Calculated properties

otherwise clean germanium(001)-2×1, strained by −3.0% in-plane, reaction SiH2* → SiH* + H* (decomposition of an adsorbed fragment; the group's H moves to a surface Ge atom that is two bonds from its site) bridging the two atoms of one dimer (Ge and Ge), A = 2.41 nm² per surface cell by r²SCAN+rVV10 (remark: the surface rearranged as it relaxed) → transition-state interatomic distance of the H–Ge bond made in the reaction 1.72 Å, d(Si–H) at the TS (bond cleaved) 2.09 Å, lower bound on the imaginary frequency of the transition state 812 cm-1